Within DFT-PBEsol, the band of the rock of CH3 bonded to Si (the highest in wavenumber of 3 such; 3 modes per cell) at the reacting site after the step SiMe3(NMe2) → SiMe3* + NMe2* on bare Si(100), with buckled dimers (p(2×2)) (1.2 nm² cell) (remark: not checked against measurements; the product may have lower forms) is found to have an infrared intensity I⊥ (per cell, field perpendicular to the surface plane) of 54 km/mol. The band of the O-H stretch of OH bonded to Hf (the 2nd highest in wavenumber of 3 such; one mode per cell) at the reacting site before the step Hf-O-H* + ZrCl4 → Hf-O-ZrCl3* + HCl (earlier: HfCl4 binds at O-H and loses Cl as HCl, then H2O replaces the grafted group's Cl with OH, releasing HCl (three times)) on α-cristobalite SiO2(101) with a single-silanol density of 4.9 nm⁻² (simulation cell of 1.6 nm²) was studied in DFT-PBEsol (remark: not checked against measurements), where its infrared intensity I⊥ (per cell, field perpendicular to the surface plane) equals 0.8 km/mol.